amorphous SiO2 with 4.1 OH groups/nm², Hf atom (in C16H41HfN4; bonded to 4 N, and to O of the surface) of reacted Hf(NEt2)4 (turned into C16H41HfN4 (with H from the slab, on O)), surface coverage 0.34 nm⁻² by r2SCAN on r2SCAN+rVV10 geometries (remark: one small patch, and a learned potential made the glass; the surface is metastable, as it has a lower form; other products may be lower) => Hf Bader charge (ground state) 2.40 e, atoms-in-molecules (AIM) charge on Hf with the core vacancy present and its charge counted 2.40 e, adsorbate Bader electron gain in the core-hole state (overstates charge transfer) 0.11
a single W adatom on one layer of pseudomorphic Ag on Ru(0001) by r2SCAN+rVV10 (remark: the adatom is metastable, as it's lower once it enters or rearranges the surface; the added element's arrangement is assumed) => distance to the closest Ag atom at the energetically most favorable site 2.75 angstrom, zad − z_top(clean) at the lowest-energy site 2.21 angstrom, net Bader charge at the lowest-energy adsorption site 0.29 e, Hirshfeld spin moment (absolute value) of the adsorbed atom at its global-minimum adsorption site 4.26 Bohr magnetons
a-InGaZnO4 cooled at a rate of 270 × 10¹² K/s, O atom (bonded to 1 In and 3 Zn; 3.32 Å from the defect) at an O vacancy (charge 0; the missing O was bonded to 1 In, 1 Ga and 2 Zn; nearest metals Ga at 1.5 Å, In at 1.9 Å, Zn at 2.2 Å, Zn at 2.5 Å and In at 3.5 Å) by r2SCAN (remark: such values missed their lab check; a learned potential made the glass) => ¹⁷O QCC (C_Q) 2.80 MHz, EFG asymmetry parameter η 0.44
B1 ScAs, relaxed using the r2SCAN functional by r2SCAN with spin–orbit coupling => resistivity–mean free path product, constant-λ approximation 52.6 ×10⁻¹⁶ Ω m²
added aluminum atom in densified amorphous SiO2, +3 charge state, Fermi level at the middle of the gap, averaged over supercells using the most stable site in each by r2SCAN+rVV10 on r2SCAN geometries (remark: not checked against measurements; the glass is a bond-switching model) => E_sol (ref. bulk Al) 2.86 eV, E_sol (ref. free Al atom) -0.88 eV
amorphous HfO2 with 6.7 OH/nm², reaction O-H* + HfI4 → O-HfI3* + HI at a full inhibitor layer of butylphosphonic acid (bound by BuPO3H2 + OH* → PC4H10O3* + H2O; 3.3 per nm²), 1.19 nm² supercell, gas pressure 10 Pa by transition-state theory on optB88-vdW//r2SCAN+rVV10 (remark: not checked against measurements; from a constrained structure, not a true saddle; one patch of a glass that a learned potential made; the true top may be higher; with estimated vibrations) => lg(k/s⁻¹) for the reaction starting from the adsorbed state, 250 °C -0.2
Si(100)-(2×1), with one H on each dimer atom, etch step (*Si)2(*SiH)SnF + HF(g) + H2O(g) → (*Si)2SnF2 + *SiH2 + H2O(g) (HF breaking the Sn-Si dimer bond, with H2O as the proton's relay; Sn in place of the reacting Si atom), 1.18 nm² cell by transition-state theory on HSE06-D3(BJ)//r2SCAN+rVV10 with a ωB97M-V cluster correction (remark: r2SCAN+rVV10 missed its lab check on barriers) => log₁₀ of the surface reaction rate constant k (s⁻¹) from the adsorbed state at 25 °C -12.3, log₁₀ of the surface reaction rate constant k (s⁻¹) from the adsorbed state at 250 °C -1.8, log₁₀ of the surface reaction rate constant k (s⁻¹) from the adsorbed state at 600 °C 3.7
bare Mo(110), C atom (bonded to 3 H and Si; one of 3 alike) of intact adsorbed SiMe3(OMe), coverage 0.89 per nm² by r2SCAN ΔSCF on r2SCAN+rVV10 geometries (remark: not checked against measurements) => initial-state part of the C 1s shift (relative to C bonded to 3 H and Si in gaseous SiMe3(OMe), after adding the adsorbate-free surface's work function) 1.63 eV